Formula & Symmetry & Functional & Result \\
\hline
orthorhombic SrSnSe3 & Pnma, No. 62 & r2SCAN+rVV10 & number of electrons in occupied 5s states per Sn atom 1.3; occupied Sn 5s band centre relative to the VBM -7.80 eV; number of electrons in occupied 5p states per Sn atom 2.1; number of electrons in occupied 4p states per Se atom 4.8; occupied Se 4p band centre relative to the VBM -2.27 eV \\
orthorhombic TbPdGa2 & Cmcm, No. 63 & r2SCAN & first-neighbor distance r(Ga–Ga) 2.57 Å; minimum Pd–Ga interatomic distance 2.66 Å; minimum Tb–Pd interatomic distance 2.93 Å \\